| formula | system | method | remark | result |
|---|---|---|---|---|
| Ru_2 cluster on the hydroxylated (-111) surface of monoclinic HfO2 with 2.3 nm⁻² terminal OH and 2.3 nm⁻² bridging OH | lowest form found, unreacted with the surface | rev-vdW-DF2 | the same calculation in r2SCAN+rVV10 missed its lab check; rests on an intact structure that is metastable against reacting with the surface | formation energy per metal atom (reference: bulk metal) 3.68 eV; cohesive energy per atom of the adsorbed cluster, including its bonding to the surface, vs. free atoms (positive = bound) 3.48 eV |
| a 6-atom W cluster on bare IrO2(110) | lowest form found, unreacted with the surface | DFT (PBEsol) | the same calculation in r2SCAN+rVV10 missed its lab check; may include a change of the surface itself; a larger cell may hold a lower, longer shape; rests on an intact structure that is metastable against reacting with the surface; the thin slab distorts | formation energy per metal atom (reference: bulk metal) 1.32 eV; cohesive energy per atom of the adsorbed cluster, including its bonding to the surface, vs. free atoms (positive = bound) 7.82 eV; energy to split into supported clusters of 4 and 2 atoms -0.02 eV; energy to split into supported clusters of 3 and 3 atoms 0.75 eV |
| a 2-atom Pd cluster on monolayer MoTe2 | lowest form found, unreacted with the surface | r2SCAN+rVV10 | this method missed its lab check; this method wrongly makes the bulk metal magnetic | formation energy per metal atom (reference: bulk metal) 1.67 eV |
| a 5-atom Co cluster on bare rutile TiO2(110) | lowest form found, unreacted with the surface | DFT (PBEsol) | the same calculation in r2SCAN+rVV10 missed its lab check; depends on the slab's thickness | formation energy per metal atom (reference: bulk metal) 1.73 eV; cohesive energy per atom of the adsorbed cluster, including its bonding to the surface, vs. free atoms (positive = bound) 4.09 eV |
| Mg_2 supported on non-terminated Si(100) with a p(2×2) buckled-dimer structure | lowest form found, unreacted with the surface | DFT (PBEsol) | the same calculation in r2SCAN+rVV10 missed its lab check | formation energy per metal atom (reference: bulk metal) -0.11 eV; cohesive energy per atom of the adsorbed cluster, including its bonding to the surface, vs. free atoms (positive = bound) 1.83 eV |